{"compound": "α-quartz SiO2", "space_group": "P3221", "system": "Ga on Si's site next to P on Si's site, charge +1, spin 1/2, about C1 symmetry, nucleus: O with 1 Si at 1.69 Å and 1 Ga at 1.92 Å, with the most spin", "method": "PBEsol on HSE06 geometries", "remark": "HSE06, which gave the structure, may spread the hole too far", "¹⁷O Fermi contact term [MHz]": -18.4, "uniaxial hyperfine constant b of the oxygen-17 nucleus (A∥ = a + 2b) [MHz]": -74.4, "¹⁷O NQCC [MHz]": -6.07, "site spin magnetisation (Voronoi-cell integration) [electrons]": 0.502}
{"compound": "wurtzite ZnO with Na on 16.7% of the cation sites and Y on 16.7% of the cation sites", "system": "stress-free, one quasi-random Zn32Na8Y8O48 cell, single domain", "method": "DFT (LDA)", "remark": "not checked against measurements", "C11 [GPa]": 132, "C12 [GPa]": 86, "C13 [GPa]": 74, "C33 [GPa]": 140, "C44 [GPa]": 31}
{"compound": "GaAs", "system": "Mg-O pair (Mg_Ga–O_As), net charge -2 e", "method": "DFT-r2SCAN", "Bader charge on a single Ga atom at 4.3 Å from the defect centre [e]": 0.65, "q_Bader(As) averaged over 4 atoms 4.5 Å from the defect center [e]": -0.68, "Bader charge on a single Ga atom at 4.5 Å from the defect centre [e]": 0.66, "q_Bader(Ga) averaged over 2 atoms 4.7 Å from the defect center [e]": 0.65}
{"compound": "cubic Y₂O₃", "system": "N-Si pair (N_O–Si_Y), charge +3, spin 1/2, on the Y site with 6 O at a mean 2.28 Å, about C1 symmetry, nucleus: Si with 3 O at 1.64 to 1.66 Å and 1 N at 1.81 Å, part of the defect, 1.81 Å from the atom with the most spin", "method": "r2SCAN on HSE06 geometries", "remark": "the isotropic part lacks core polarization", "²⁹Si a_iso [MHz]": 29.0, "silicon-29 dipolar hyperfine coupling constant (A∥ − A_iso)/2 [MHz]": 0.46}
{"compound": "amorphous InGa₃Zn₂O₈ capped with amorphous Al₂O₃", "system": "O atom (bonded to 1 H at 0.98 Å, 1 Ga at 1.91 Å and 1 Zn at 2.04 Å; bonded to the added H; 1.6 Å into the amorphous InGa3Zn2O8 from the interface) at Sn on Ga's site with added H (charge 0; 1.1 Å into the amorphous InGa3Zn2O8 from the interface) in a stack", "method": "DFT-HSE06", "remark": "one small model of the interface", "ground-state intrinsic atomic orbital charge q_IAO of O [e]": -0.89}
{"compound": "atomic F adsorbed on Si-terminated TaSi2(10-12) precovered with 2.6 SiCl per nm²", "system": "1.53 nm² cell", "method": "rev-vdW-DF2", "Bader net charge Q_ads [e]": -0.87, "ΔΦ_ads [eV]": 0.14, "largest harmonic frequency of the adsorbed species [cm⁻¹]": 600}
{"compound": "gaseous Co(EtCp)(OH)", "system": "name: (ethylcyclopentadienyl)(hydroxo)cobalt", "method": "ωB97M-V//ωB97X-D3(BJ)", "weight of Co-centered 3d orbitals in the relaxed anion's excess-electron orbital [%]": 92, "weight of C-centered 2p orbitals in the relaxed anion's excess-electron orbital [%]": 6, "rms radius of the anion orbital holding the extra electron after geometry relaxation [angstrom]": 1.0}
{"compound": "α-Ga₂O₃ (R-3c) doped with Sn on 6.25% of the Ga sites (2.6×10²¹ cm⁻³)", "system": "periodic dopants in the neutral charge state, lattice vectors of the r2SCAN-relaxed undoped host, spin-orbit effects omitted", "method": "TASK on r2SCAN geometries", "remark": "the same calculation in HSE06 missed its lab check", "calculated Eg(doped) − Eg(undoped), taken between host-like band edges [eV]": -0.211}
{"compound": "gas-phase abstraction Pt(MeCp)(CH3)3 + O → Pt(cyclo[C(CH2)CHCHCHCH])(CH3)3 + OH", "method": "transition-state theory with Eckart tunneling on r2SCAN-D4//ωB97X-D3(BJ)", "remark": "not checked against measurements", "log10 of the high-pressure-limit rate constant (cm³ molecule⁻¹ s⁻¹) at 100 °C": -9.3, "log10 of the high-pressure-limit rate constant (cm³ molecule⁻¹ s⁻¹) at 200 °C": -9.3, "log10 of the high-pressure-limit rate constant (cm³ molecule⁻¹ s⁻¹) at 300 °C": -9.4, "log10 of the high-pressure-limit rate constant (cm³ molecule⁻¹ s⁻¹) at 400 °C": -9.6}
{"compound": "OH-terminated amorphous InGaZnO₄ (6.9 OH nm⁻²)", "system": "band of the O-H stretch of hydrogen-bonded OH bonded to In and Zn (mixed with the O-H stretch of hydrogen-bonded OH bonded to two Zn; one mode per cell) at the reacting site before the step O-H* + O-SiH2(NEt2)* → (O)2SiH2* + HNEt2 (earlier: SiH2(NEt2)2 binds at O-H and loses NEt2 as HNEt2), computational cell 1.2 nm² in area", "method": "r2SCAN+rVV10", "remark": "such values missed their lab check in r2SCAN+rVV10; one small patch, and a learned potential made the glass; rough for a hydrogen-bonded group", "anharmonic wavenumber ν̃_anh (Morse approximation) [cm⁻¹]": 3448}
{"compound": "Nd-doped polar orthorhombic ZrO₂ (Pca2₁) with Nd on 6.25% of cation sites and charge-compensating vacancies on 1.56% of O sites", "system": "film orientation (001), 0% biaxial strain, Zr₃₀Nd₂O₆₃ simulation cell, one quasi-random structure", "method": "DFT (LDA)", "remark": "not checked against measurements", "mean static relative permittivity at constant strain": 25.4, "static dielectric constant normal to the film at fixed strain": 28.0, "mean electronic dielectric constant": 5.43, "long-axis (a) static dielectric constant, strain-clamped": 21.5, "clamped static relative permittivity along b": 26.9, "ε33^S (static, polar axis c)": 28.0}
{"compound": "HCOOH adsorbed on amorphous HfO2 with 6.7 F per nm²", "system": "coverage 0.84 per nm², intact", "method": "r2SCAN+rVV10", "remark": "not checked against measurements; one small patch, and a learned potential made the glass; the surface is metastable, as it has a lower form; at best metastable, as a reacted form is lower in r2SCAN+rVV10; a bond of the surface opens", "adsorption energy E_ads (negative = exothermic) [eV]": -1.58}
{"compound": "hydrogenated amorphous silicon carbonitride (a-SiCN:H, 21 at.% H, Si₄₆N₃₂C₂₆H₂₈ cell)", "system": "reaction Si-N + H2 → Si-H + H-N of one molecule with one Si-N bond, attack at Si bearing 3 N and 1 C, one 1.81 Å bond chosen as representative, leaving N attached to 3 Si with its other bonds 113° and 121° from it", "method": "r2SCAN+rVV10", "remark": "barely checked against measurements; the glass is a bond-switching model; other bonds change too; this glass's gap and easiest reactions may be those of defects; probably about 0.2 eV too low, to judge by coupled cluster on molecules", "TS energy (relative to the isolated molecule and bare glass) [eV]": 2.47, "transition-state energy above the molecule's lowest state beside the bond [eV]": 1.90}
{"compound": "HF-induced Si–Si bond breaking in the water-solvated silicon model cluster SiH₃-SiH₃", "system": "no additional explicit waters, 1 M etchant, direct pathway without adduct formation", "method": "ωB97M-V/SMD//B3LYP-D4", "remark": "this method missed its lab check", "electronic energy of the pre-reaction complex with respect to the separated reactants [kJ mol⁻¹]": -4.3, "electronic energy of the transition state relative to the separated reactants (Si-F forms, Si-Si breaks and H transfer) [kJ/mol]": 160.6, "electronic energy ΔE of the product complex referenced to the free reactants [kJ mol⁻¹]": -119.4}
{"compound": "corundum (Al₂O₃)", "system": "C-C pair (C_O–C_O), charge +1, spin 1/2, about C1 symmetry, nucleus: Al with 5 O at 1.83 to 2.06 Å and 1 C at 2.09 Å, 2.09 Å from the atom with the most spin", "method": "DD-PBE0 on HSE06 geometries", "aluminum-27 nuclear quadrupole coupling eQV_zz/h [MHz]": -6.89, "site spin magnetisation (Voronoi-cell integration) [electrons]": 0.062}
{"compound": "bare β-Si3N4(0001)", "system": "reaction AlMe3 → AlMe2* + Me* (dissociative adsorption), simulation box cross-sectional area: 1.50 nm2", "method": "rev-vdW-DF2//r2SCAN+rVV10", "remark": "not checked against measurements; other bonds change too", "energy of reaction from isolated reactants to product [eV]": -5.79}
{"compound": "a Si dangling bond (backed by three O) near the interface of SiO2 on Si(001) (model 2)", "system": "2.6 Å into the amorphous SiO2 from interface 1, total charge 0, reaction: Si• + H2O → Si-OH + H", "method": "LC-ωPBE", "remark": "one path at one site in one model; the bonds that change differ from those named; not checked against measurements", "transition-state energy relative to the isolated neutral dangling bond and gas-phase H₂O [eV]": 0.71}
{"compound": "reaction CHNH* → CH* + NH* on Al/Cu-terminated θ-CuAl₂(101)", "method": "r2SCAN+rVV10//rev-vdW-DF2", "remark": "the same calculation in rev-vdW-DF2 missed its lab check", "forward activation barrier from the adsorbed reactant [eV]": 1.32}
{"compound": "dangling bond on an As atom bonded to two Ga atoms and one In atom close to the In₀.₅Ga₀.₅As(110)/Al₂O₃ interface", "system": "1.0 Å into the In0.5Ga0.5As from interface 1, the upper (110) face of In0.5Ga0.5As against Al2O3, total charge 0, reaction: among the atoms of As• + HF, a step that breaks As-H and forms As-H", "method": "r2SCAN+rVV10", "remark": "one path at one site in one model; a more direct path may be much lower; not checked against measurements", "transition-state energy relative to the isolated neutral dangling bond and gas-phase HF [eV]": 0.25}
{"compound": "orthorhombic (Pca2_1) Hf₀.₅Zr₀.₅O₂(001) ferroelectric capacitor with Ti-terminated TiN(111) electrodes at zero bias", "system": "8 cation planes thick, ordered alloy, rock-salt TiN strained to fit the film, single domain, polarization counted from cubic fluorite, with Al in place of all the outermost cations and 1/2 O removed for each outermost cation at its top interface", "method": "TASK on r2SCAN+rVV10 geometries", "remark": "not checked against measurements; an interface reacted", "change in mean electron barrier of both interfaces on polarization reversal (Pup − P_down) [eV]": -0.24}
{"compound": "amorphous Ga-Zn oxide (Ga:Zn = 1:1)", "system": "Ga atom (bonded to 4 O; 1.78 Å from the defect) at an O vacancy (charge +2; the missing O was bonded to 3 Ga; nearest metals Ga at 1.8 Å, Ga at 1.8 Å, Ga at 2.3 Å, Zn at 3.3 Å and Zn at 3.4 Å)", "method": "HSE06 on r2SCAN geometries", "remark": "such values missed their lab check; a learned potential made the glass; includes a lasting rearrangement of the glass", "⁷¹Ga quadrupole coupling C_Q (eQV_zz/h) [MHz]": 10.5}
{"compound": "β-Ga2O3", "space_group": "C2/m", "system": "Mg on Ga's site next to S on O's site, charge 0, spin 1/2, on the O site with 3 Ga at a mean 1.91 Å and the Ga site with 6 O at a mean 2.00 Å, about C1 symmetry, nucleus: O with 3 Ga at 1.86 to 2.03 Å and 1 Mg at 2.14 Å, 2.98 Å from the atom with the most spin", "method": "r2SCAN on HSE06 geometries", "remark": "this charge is never the stable one", "site spin magnetisation (Voronoi-cell integration) [electrons]": 0.021}
{"compound": "one Zn atom on a substrate-free 1T-PtS₂ single layer with an isolated S vacancy in the upper atomic plane of S", "method": "r2SCAN+rVV10", "remark": "not checked against measurements; assumes that the spin changes freely", "top-to-bottom penetration barrier (Eb) from the as-landed adsorbed state [eV]": 1.88, "Eb(bottom→top) through the sheet, referenced to the landing site [eV]": 1.56}
{"compound": "single interstitial Co atom in a-ZrO₂", "system": "charge q = +2, EF − E_VBM = Eg/2, mean of the per-cell minimum-energy sites", "method": "PBEsol on r2SCAN geometries", "remark": "not checked against measurements; a learned potential made the glass", "solution energy relative to bulk Co [eV]": 0.69, "incorporation energy relative to an isolated Co atom [eV]": -5.13}